Calculations on LaScAl2O6 [Imm2] ((001)-plane biaxial strain: -0.8%) with vdW-DF yield an orientationally averaged effective hole mass (harmonic average) of 1.108 m_e.

Calculations on C4H8N3O4As [P1] with LDA (remark: doubtful) yield an orientationally averaged effective hole mass (harmonic average) of 4.511 m_e.

Calculations on HgGa4As4S [R3m] with PBEsol+D3 (remark: doubtful: the gap is so narrow that the bands may be inverted) yield an orientationally averaged effective hole mass (harmonic average) of 0.058 m_e.

Calculations on NaLiPb2Cl6 [R3] (same cell size and shape as NaLiSn2Cl6) with PBEsol yield an orientationally averaged effective hole mass (harmonic average) of 2.110 m_e, a G_Hill of 7.97 GPa, an aggregate Young's modulus Y (VRH) of 21.25 GPa, a C11 of 33.85 GPa and a C12 of 20.67 GPa.

With r2SCAN+D3(BJ), we obtain for In2GaSe2S [P3m1] (at 0.5 GPa) an orientationally averaged effective hole mass (harmonic average) of 0.276 m_e.

Calculations on C8H2Cl4O4 [C2/m] with r2SCAN+rVV10 yield an orientationally averaged effective hole mass (harmonic average) of 4.108 m_e.

Calculations on SiO2 [P6_322] (uniaxially strained by -1% along [1-100]) with r2SCAN (remark: doubtful) yield an orientationally averaged effective hole mass (harmonic average) of 1.682 m_e.

Calculations on LiVSe2 [R3m] ((0001)-plane biaxial strain: +1.5%) with mBJ yield an orientationally averaged effective hole mass (harmonic average) of 1.393 m_e.